formula & symmetry & method & N(E) within ~0.4 eV of EF [states/eV per atom] \\
\hline
BaSrPd2Zn2 & C2/m & DFT-r2SCAN & 0.414 \\